| compound | symmetry | method | energy of mixing from Cs2RbKF4 and Cs2RbKCl4 in the P2/m structure [meV/atom] |
|---|---|---|---|
| Cs2RbKCl3F | No. 6 | PBEsol+D3(BJ) | 41.79 |